Computed values

compound, symmetry, method, V/N [Å^3/atom]
AlInSe3, R32, PET-OMat-S+D3(BJ) (machine-learned potential), 23